We ran PBEsol on the (100) surface of ThCr2Si2-type ErFe2Ge2 (space group I4/mmm) (3.9 Å film) and found that its spin polarisation near the Fermi level is -66.97 % and its largest spin moment on one atom is 2.416 μB.

We ran r2SCAN+rVV10 on the Co<sub>2</sub>CaB<sub>2</sub>N (100) surface (space group I4/mmm) (6.9 Å film) (remark: doubtful) and found that its spin polarisation near the Fermi level is -8.06 %.

When a neutral vacancy on the O sublattice (site 5 of 8) in V<sub>4</sub>MgO<sub>8</sub> (space group Pm) (26-atom cell) is calculated with r2SCAN+D3(BJ)-ATM (remark: doubtful: the average over energy may be far from the value at the Fermi level itself, and can even change the other way), the spin polarisation near the Fermi level is 90.64 %.

We ran r2SCAN on the (010) surface of V2Se3 (space group Cm) (5.2 Å film) and found that its spin polarisation near the Fermi level is 26.62 % and its largest spin moment on one atom is 2.098 μB.

When Ti substituting for Mn in L12 MnPt3 (space group Pm-3m) (1 in 8) is calculated with r2SCAN, the spin polarisation near the Fermi level is 17.20 %, the net spin moment of the cell is 30.88 μB and the largest spin moment on one atom is 4.022 μB.

We ran r2SCAN on V substituting for Ti in TiMnGa4 (space group P4/mmm) (1 in 4) (remark: doubtful) and found that its spin polarisation near the Fermi level is -5.59 % and its largest spin moment on one atom is 2.686 μB.

When a Pt substitutional on Ni (8-fold site) in Ni<sub>5</sub>Yb (space group P6/mmm) (1 in 30) is calculated with PBEsol, the spin polarisation near the Fermi level is -40.33 % and the largest spin moment on one atom is 0.467 μB.

We ran TM on Fe<sub>8</sub>Mn<sub>3</sub>Si<sub>5</sub> (space group Pm-3m) and found that its spin polarisation near the Fermi level is 91.59 % and its largest spin moment on one atom is 2.555 μB.

When Br substituting for Cl (6-fold site) in Li6FeCl8 (space group Fm-3m) (12.5% Br) is calculated with SCAN+rVV10, the spin polarisation near the Fermi level is -100 %, the net spin moment of the cell is 4 μB and the largest spin moment on one atom is 3.604 μB.

When Ti2NbMoSe8 (space group Cm) is calculated with r2SCAN, the spin polarisation near the Fermi level is 18.08 %.

When a neutral vacancy on the O sublattice in SnGdO (space group P4/nmm) (24-atom cell) is calculated with PBEsol, the spin polarisation near the Fermi level is -49.70 % and the largest spin moment on one atom is 6.857 μB.

We ran r2SCAN on a Ta substitutional on vanadium in pyrochlore V<sub>2</sub>Y<sub>2</sub>O<sub>7</sub> (1 in 8) and found that its spin polarisation near the Fermi level is 99.77 %, its net spin moment of the cell is 8 μB and its largest spin moment on one atom is 1.115 μB.

We ran PBEsol on Cr<sub>5</sub>MgTe<sub>6</sub>Se<sub>2</sub> (space group R3m) and found that its spin polarisation near the Fermi level is 91.52 %, its largest spin moment on one atom is 3.542 μB and its energy of mixing from MgCr5Te8 and MgCr5Se8 in the F-43m structure is 10.46 meV/atom.

We ran HSE06 on the Ag<sub>2</sub>Au<sub>6</sub>Mn (100) surface (space group C2/m) (8.6 Å film) (remark: doubtful) and found that its spin polarisation near the Fermi level is -0.99 %.

When Au<sub>3</sub>Ni<sub>13</sub> (space group Amm2) is calculated with r2SCAN (remark: doubtful: the average over energy may be far from the value at the Fermi level itself, and can even change the other way), the spin polarisation near the Fermi level is -74.09 %.

When a Mn substitutional on Au (next to 9 Au and 3 Sn) in zeta′-SnAu<sub>5</sub> (1 in 20) is calculated with AM05, the spin polarisation near the Fermi level is -15.64 % and the largest spin moment on one atom is 3.989 μB.

We ran PBEsol on the (100) surface of Fe2ZnAl (space group I-4m2) (5.4 Å film) (remark: doubtful) and found that its spin polarisation near the Fermi level is -46.76 %.

We ran PBEsol on Ir substituting for Rh in RhCo2 (space group Fd-3m) (1 in 8) (remark: doubtful: the average over energy may be far from the value at the Fermi level itself, and can even change the other way) and found that its spin polarisation near the Fermi level is -63.70 %.

When Fe<sub>4</sub>ZrCaSi<sub>4</sub> (space group P4/mmm) is calculated with PBEsol (remark: doubtful: the run may have ended in a false, metastable or unconverged electronic or spin state), the spin polarisation near the Fermi level is -5.92 % and the largest spin moment on one atom is 0.093 μB.

We ran r2SCAN on a neutral P vacancy in CaCo4P2 (space group P42/mnm) (28-atom cell) and found that its spin polarisation near the Fermi level is -35.37 % and its largest spin moment on one atom is 1.681 μB.

We ran PBEsol on a film, in (100) orientation, of In<sub>5</sub>Ti<sub>2</sub> (about 10 Å thick, with Cd for the outermost In) and found that its spin polarisation near the Fermi level is 10.47 % and its largest spin moment on one atom is 1.014 μB.

When an Au substitutional on Ni (site 2 of 2) in Al<sub>4</sub>Ni<sub>3</sub>Co (space group Pmmm) (1 in 12) is calculated with r2SCAN, the spin polarisation near the Fermi level is -15.70 % and the largest spin moment on one atom is 0.966 μB.

When a neutral vacancy on the Al sublattice in AlPtCoMn (space group F-43m) (32-atom cell) is calculated with r2SCAN (remark: doubtful: two programs disagree under PBEsol), the spin polarisation near the Fermi level is -7.38 %.

When a neutral vacancy on the S sublattice (site 6 of 8) in TaMo<sub>2</sub>VS<sub>8</sub> (space group P3m1) (36-atom cell) is calculated with r2SCAN+D3(BJ) (remark: doubtful), the spin polarisation near the Fermi level is -29.44 % and the net spin moment of the cell is 5.067 μB.